First-principles data

## Pd2Nb4Ca in P6_3/mmc, #194
DFT-r2SCAN results
magnetic moment per atom: 0.00 μB per atom